Simulation summary

NaBeH3 (#62) was studied in HSE06, where its formation energy equals -0.2 eV per atom.
Within HSE06, BeAl2C2 (#194) is found to have a computed band gap of 0.7 eV.
Within TASK, NaLi2Cl3 (#36) is found to have a computed band gap of 8.9 eV.
Within r²SCAN, ZrCu2Be2 (#139) is found to have a density of 6.28 g/cm³, an energy above competing phases of 92 meV/atom, a cohesive energy of 4.37 eV/atom and a states at Fermi level of 0.62 per eV per atom.